First-principles data

Formula & Symmetry & Functional & Formation energy per atom [eV per atom] \\
\hline
barium bismuth oxide Ba₂Bi₂O₅ & P4/mmm & DFT (r2SCAN) & -2.00 \\
Y-Fe-Al compound YFeAl₃ & Pnma & DFT (r2SCAN) & -0.38 \\
Ca-In-Bi compound CaIn₂Bi₂ & I4/mmm & r²SCAN+rVV10 & -0.28 \\
LaBiO₂Cl₂ & P4mm & DFT (r2SCAN) & -2.45 \\